First-principles data

With PBEsol, we obtain for rhombohedral Zr5C2N3 in R-3m (-1.2% biaxial strain in the (0001) plane) an a of 3.219 Å, a lattice constant c of 40.13 Å, a calculated density of 7.225 g/cm³, an average distance from each atom to its closest neighbor of 2.279 Å, a minimum first-shell coordination distance d_min of C of 2.278 Å and a distance from C to its farthest first-shell neighbor of 2.289 Å.
With PBE+D3(BJ), we obtain for rhombohedral TaSSe in R3m an a of 3.383 Å, a lattice constant c of 18.38 Å, a calculated density of 7.981 g/cm³ and an average distance from each atom to its closest neighbor of 2.509 Å.
With PBE+D3(BJ), we obtain for monoclinic HfSSe in P2/m (-0.5% uniaxial strain along [001]) an a of 5.961 Å, a unit-cell parameter b of 3.661 Å, a lattice constant c of 6.288 Å, a calculated density of 7.008 g/cm³, an average distance from each atom to its closest neighbor of 2.577 Å and a minimum first-shell coordination distance d_min of S of 2.534 Å.
With rev-vdW-DF2, we obtain for AgInClBr in Amm2 an a of 3.947 Å, a unit-cell parameter b of 4.090 Å, a lattice constant c of 13.76 Å, a calculated density of 5.053 g/cm³, an average distance from each atom to its closest neighbor of 2.786 Å and a minimum first-shell coordination distance d_min of Ag of 2.616 Å.